Calculated properties

## FeSbO₃ (P2₁/c, #14)
r2SCAN+U results
Wulff-averaged surface energy: 0.42 J/m^2
fractional area of the dominant set of symmetry-equivalent faces on the Wulff polyhedron: 60 %
equilibrium crystal shape (ECS) flatness: 1
elongation of the equilibrium crystal habit: 1.74
Wulff shape sphericity Ψ: 0.86
ΔE_f (5 nm particle): -1.477 eV atom⁻¹

## La₃Fe₂CrO₉ (lanthanum iron chromium oxide) (I2₁2₁2₁, #24)
r2SCAN+U results
bulk modulus B: 182 GPa